Within r²SCAN, IrCu2 intermetallic (C2/m) is found to have a bare conduction-electron plasma energy E_p of 4.97 eV, a lowest bare plasma energy over all polarisations of 3.48 eV, a plasmonic quality factor −ε_1/ε_2 at 633 nm of 0.16, a solar absorptivity of the opaque material of 34 %, a visible light transmission (VLT) through a 10 nm film of 17 % and a spectral extent of optical hyperbolicity of 0.00 eV.
Within r²SCAN, yttrium rhodium phosphide (Y4Rh7P6) (Im-3m) is found to have a bare conduction-electron plasma energy E_p of 2.70 eV, a lowest plasmon frequency of 18.19 eV, a solar absorptivity of the opaque material of 48 %, a visible light transmission (VLT) through a 10 nm film of 22 % and an average interband contribution to Im(ε) in the 800–2500 nm range of 29.
cesium potassium magnesium fluoride (Cs4KMg3F12) (Im-3m) was studied in r²SCAN, where its bare conduction-electron plasma energy E_p equals 0.61 eV, its lowest plasmon frequency equals 0.78 eV, its width of the transparency window above the plasmon equals 9.20 eV, its solar absorptivity of the opaque material equals 94 %, its visible light transmission (VLT) through a 10 nm film equals 99 % and its average interband contribution to Im(ε) in the 800–2500 nm range equals 0.47.
Within r²SCAN, ZrIr3B2 (P6/mmm) is found to have a bare conduction-electron plasma energy E_p of 4.93 eV, a lowest bare plasma energy over all polarisations of 3.46 eV, a lowest plasmon frequency of 10.17 eV, a solar absorptivity of the opaque material of 44 %, a visible light transmission (VLT) through a 10 nm film of 21 % and a spectral extent of optical hyperbolicity of 0.25 eV.
Pt8InAl2 intermetallic (C2/m) was studied in r²SCAN, where its bare conduction-electron plasma energy E_p equals 3.96 eV, its lowest bare plasma energy over all polarisations equals 3.54 eV, its lowest plasmon frequency equals 22.81 eV, its plasmonic quality factor −ε_1/ε_2 at 633 nm equals 0.33, its solar absorptivity of the opaque material equals 36 % and its visible light transmission (VLT) through a 10 nm film equals 22 %.
Within r²SCAN, YPd3Al9 intermetallic (R32) is found to have a bare conduction-electron plasma energy E_p of 3.51 eV, a lowest bare plasma energy over all polarisations of 3.30 eV, a lowest plasmon frequency of 15.67 eV, a solar absorptivity of the opaque material of 47 %, a visible light transmission (VLT) through a 10 nm film of 20 % and a spectral extent of optical hyperbolicity of 0.00 eV.
Within r²SCAN, Ge2SSc3 (Immm) is found to have a bare conduction-electron plasma energy E_p of 3.73 eV, a lowest bare plasma energy over all polarisations of 2.76 eV, a lowest plasmon frequency of 17.47 eV, a solar absorptivity of the opaque material of 52 %, a visible light transmission (VLT) through a 10 nm film of 37 % and a spectral extent of optical hyperbolicity of 0.00 eV.
Within r²SCAN, NdOs4As12 (Im-3) is found to have a bare conduction-electron plasma energy E_p of 2.04 eV, a lowest plasmon frequency of 19.38 eV, a solar absorptivity of the opaque material of 56 %, a visible light transmission (VLT) through a 10 nm film of 27 % and an average interband contribution to Im(ε) in the 800–2500 nm range of 6.0.
Within r²SCAN, Hf3Ti intermetallic (Pmm2) is found to have a bare conduction-electron plasma energy E_p of 3.87 eV, a lowest plasmon frequency of 16.46 eV, a solar absorptivity of the opaque material of 41 %, a visible light transmission (VLT) through a 10 nm film of 17 %, a spectral extent of optical hyperbolicity of 0.00 eV and an average interband contribution to Im(ε) in the 800–2500 nm range of 34.
palladium copper germanide (Pd6Cu5Ge) (Immm) was studied in r²SCAN, where its bare conduction-electron plasma energy E_p equals 4.96 eV, its lowest bare plasma energy over all polarisations equals 4.84 eV, its plasmonic quality factor −ε_1/ε_2 at 633 nm equals 0.55, its solar absorptivity of the opaque material equals 36 %, its visible light transmission (VLT) through a 10 nm film equals 29 % and its spectral extent of optical hyperbolicity equals 0.00 eV.
Within r²SCAN, TaIrCu intermetallic (Imm2) is found to have a bare conduction-electron plasma energy E_p of 4.99 eV, a lowest bare plasma energy over all polarisations of 2.85 eV, a lowest plasmon frequency of 15.06 eV, a solar absorptivity of the opaque material of 46 %, a visible light transmission (VLT) through a 10 nm film of 24 % and a spectral extent of optical hyperbolicity of 0.15 eV.
lanthanum cobalt silver carbide (La2CoAgC) (P4/mmm) was studied in r²SCAN, where its bare conduction-electron plasma energy E_p equals 2.75 eV, its lowest bare plasma energy over all polarisations equals 2.65 eV, its lowest plasmon frequency equals 11.49 eV, its solar absorptivity of the opaque material equals 47 %, its visible light transmission (VLT) through a 10 nm film equals 29 % and its spectral extent of optical hyperbolicity equals 0.00 eV.
YbCuAl2 intermetallic (R-3m) was studied in r²SCAN, where its bare conduction-electron plasma energy E_p equals 3.68 eV, its lowest bare plasma energy over all polarisations equals 3.40 eV, its lowest plasmon frequency equals 14.85 eV, its plasmonic quality factor −ε_1/ε_2 at 633 nm equals 0.56, its solar absorptivity of the opaque material equals 35 % and its visible light transmission (VLT) through a 10 nm film equals 28 %.
Within r²SCAN, Y3PdPt2Sn3 (P-62m) is found to have a bare conduction-electron plasma energy E_p of 3.14 eV, a lowest bare plasma energy over all polarisations of 2.60 eV, a lowest plasmon frequency of 14.44 eV, a solar absorptivity of the opaque material of 47 %, a visible light transmission (VLT) through a 10 nm film of 26 % and a spectral extent of optical hyperbolicity of 0.00 eV.
Within r²SCAN, RhZn5 (Immm) is found to have a bare conduction-electron plasma energy E_p of 5.29 eV, a lowest bare plasma energy over all polarisations of 4.12 eV, a lowest plasmon frequency of 13.83 eV, a solar absorptivity of the opaque material of 44 %, a visible light transmission (VLT) through a 10 nm film of 24 % and a spectral extent of optical hyperbolicity of 0.00 eV.
NbAuZn4 intermetallic (P6/mmm) was studied in r²SCAN, where its bare conduction-electron plasma energy E_p equals 4.60 eV, its lowest bare plasma energy over all polarisations equals 3.91 eV, its lowest plasmon frequency equals 14.69 eV, its solar absorptivity of the opaque material equals 49 %, its visible light transmission (VLT) through a 10 nm film equals 34 % and its spectral extent of optical hyperbolicity equals 0.00 eV.
Y3Cu3Ga8 intermetallic (Immm) was studied in r²SCAN, where its bare conduction-electron plasma energy E_p equals 3.02 eV, its lowest bare plasma energy over all polarisations equals 2.81 eV, its lowest plasmon frequency equals 14.47 eV, its plasmonic quality factor −ε_1/ε_2 at 633 nm equals 0.02, its solar absorptivity of the opaque material equals 40 % and its visible light transmission (VLT) through a 10 nm film equals 16 %.
YPd4Zn3 intermetallic (R-3m) was studied in r²SCAN, where its bare conduction-electron plasma energy E_p equals 5.73 eV, its lowest bare plasma energy over all polarisations equals 4.40 eV, its lowest plasmon frequency equals 11.15 eV, its plasmonic quality factor −ε_1/ε_2 at 633 nm equals 0.86, its solar absorptivity of the opaque material equals 33 % and its visible light transmission (VLT) through a 10 nm film equals 40 %.
Within r²SCAN, titanium chromium boride (Ti2CrB6) (P6/mmm) is found to have a bare conduction-electron plasma energy E_p of 3.37 eV, a lowest plasmon frequency of 23.49 eV, a solar absorptivity of the opaque material of 43 %, a visible light transmission (VLT) through a 10 nm film of 23 %, a spectral extent of optical hyperbolicity of 0.00 eV and an average interband contribution to Im(ε) in the 800–2500 nm range of 40.
Within r²SCAN, Ta4W3 intermetallic (R-3m) is found to have a bare conduction-electron plasma energy E_p of 7.30 eV, a lowest bare plasma energy over all polarisations of 7.18 eV, a lowest plasmon frequency of 23.84 eV, a solar absorptivity of the opaque material of 35 %, a visible light transmission (VLT) through a 10 nm film of 21 % and a spectral extent of optical hyperbolicity of 0.00 eV.
La3NiGa5 (P-62m) was studied in r²SCAN, where its bare conduction-electron plasma energy E_p equals 2.41 eV, its lowest plasmon frequency equals 13.10 eV, its solar absorptivity of the opaque material equals 42 %, its visible light transmission (VLT) through a 10 nm film equals 17 %, its spectral extent of optical hyperbolicity equals 0.00 eV and its average interband contribution to Im(ε) in the 800–2500 nm range equals 36.
Within r²SCAN, MgRhPtSn intermetallic (I-4m2) is found to have a bare conduction-electron plasma energy E_p of 6.18 eV, a lowest bare plasma energy over all polarisations of 4.66 eV, a lowest plasmon frequency of 16.79 eV, a plasmonic quality factor −ε_1/ε_2 at 633 nm of 0.04, a solar absorptivity of the opaque material of 42 % and a visible light transmission (VLT) through a 10 nm film of 35 %.
Within r²SCAN, HfRu6P4 (P-6m2) is found to have a bare conduction-electron plasma energy E_p of 2.84 eV, a lowest bare plasma energy over all polarisations of 2.15 eV, a lowest plasmon frequency of 23.65 eV, a solar absorptivity of the opaque material of 46 %, a visible light transmission (VLT) through a 10 nm film of 18 % and a spectral extent of optical hyperbolicity of 0.00 eV.
Within r²SCAN, HfAu4Zn5 intermetallic (P4/mmm) is found to have a bare conduction-electron plasma energy E_p of 6.53 eV, a lowest bare plasma energy over all polarisations of 6.07 eV, a lowest plasmon frequency of 12.30 eV, a plasmonic quality factor −ε_1/ε_2 at 633 nm of 0.80, a solar absorptivity of the opaque material of 26 % and a visible light transmission (VLT) through a 10 nm film of 27 %.